| crystal | symmetry | case | functional | remark | result |
|---|---|---|---|---|---|
| La4InCl5 | P-1 | Se substituting for Cl (site 2 of 3), 1 in 20 | HSE | - | energy of substitution -0.73 eV |
| L12 CoPt<sub>3</sub> | - | Li<sub>Pt</sub> defect, 1/24 substitution | GGA-PBEsol | - | a-axis lattice constant 3.819 Å; average bond length at the dopant site (12 nearest neighbors) 2.673 Å; ΔV<sub>atom</sub>/V<sub>atom</sub> -0.851 % |
| strontium calcium lead sulfide (Sr<sub>2</sub>CaPbS<sub>4</sub>) | P2/m, monoclinic | Al<sub>Pb</sub> defect, 16.7% Al-doped | r2SCAN+rVV10 | - | calculated maximum bandgap in the neighbourhood of the Fermi energy 1.550 eV; calculated ε(lowest unoccupied) − ε(highest occupied) 0.645 eV |
| IrPTe(001) surface | Pbca, orthorhombic | t<sub>film</sub> = 12.2 Å | DFT-LDA | - | VBM depth below vacuum 5.09 eV |
| strontium silver gallium germanide (SrAg<sub>2</sub>GaGe) | I4mm, tetragonal | - | MACE-MPA-0 (machine-learned potential) | - | elastic constant C<sub>44</sub> 27.37 GPa; Voigt-Reuss-Hill Poisson ratio ν<sub>VRH</sub> 0.313; v<sub>L</sub> (polycrystal) 3.599 km s⁻¹; isotropic aggregate V<sub>S</sub> 1.878 km s⁻¹; θ<sub>D</sub> from elastic constants 221.9 K |
| intermetallic TiNb<sub>5</sub>CoNi<sub>5</sub> | Imm2, orthorhombic | - | GGA-PBEsol | - | ΔH<sub>f</sub> -0.20 eV atom⁻¹ |
| intermetallic Ag<sub>7</sub>In<sub>3</sub> | C2/m, monoclinic | - | WC | - | DOS within ~0.2 eV of E<sub>F</sub> 0.274 states/eV per atom |
| InAlNSb | P3m1 | neutral N vacancy, 36-atom cell | GGA-PBEsol | - | DOS within ~0.4 eV of E<sub>F</sub> 0.238 states/eV per atom |
| MnFePd3Ni3 | P4mm | Zn substituting for Mn, 1 in 4 | r²SCAN | doubtful: it includes the strain energy of another functional's geometry | energy of substitution 0.22 eV |
| Ti<sub>4</sub>Nb<sub>4</sub>Si<sub>5</sub>Ge<sub>3</sub> | Pm, monoclinic | As<sub>Si</sub> defect (site 3 of 5), 1/10 substitution | r²SCAN | doubtful: the cells may differ in a second way, such as a distortion that only some of them made, so their differences needn't come from the stated change | average bond length at the dopant site (12 nearest neighbors) 2.888 Å |
| intermetallic Au<sub>6</sub>AgSn<sub>8</sub> | R-3, rhombohedral | - | PET-OMat-S (machine-learned potential) | - | atomic volume 24.8 Å3/atom |
| silver tantalum sulfide (AgTaS<sub>3</sub>) | Cmcm, orthorhombic | Pt<sub>Ag</sub> defect, 1/6 substitution | HSE | - | DOS within ~0.4 eV of E<sub>F</sub> 0.094 states/eV per atom |